First-principles data

| formula | symmetry | case | functional | remark | calculated E_g^dir [eV] |
|---|---|---|---|---|---|
| trigonal W3S2Se2Te2 | P3m1, #156 | (0001) plane strained biaxially by -1% | rev-vdW-DF2 | doubtful: the gap is so narrow that the bands may be crossed or inverted | 0.332 |
| hexagonal Ca3Sr3As4P2 | P-62m, #189 | - | HSE06 | - | 1.687 |
| orthorhombic C16H8S3 | P212121, #19 | - | PBE0-1/3 | - | 4.936 |
| monoclinic AlBa2SiP | P21/m, #11 | - | PBE0 | - | 1.576 |